compound, symmetry, functional, remark, mixing enthalpy with respect to P2/m Rb₂NaInI₄ and P2/m Rb₂NaInCl₄ [meV atom⁻¹]
monoclinic Rb₂NaInICl₃, "Pm, monoclinic", PBEsol, doubtful: the cell and its end members may not have kept one structure, 9.687